With HSE06, we obtain for monoclinic In2AlGa3Sb2As4 (C2) (remark: doubtful: it includes the strain energy of another functional's geometry) an energy of mixing from InAl2SbAs2 and InGa2SbAs2 in the Imm2 structure of 6.462 meV/atom.
Calculations on monoclinic InAlGaSbAs2 (C2) with PBEsol yield an energy of mixing from InAl2SbAs2 and InGa2SbAs2 in the Imm2 structure of 2.150 meV/atom.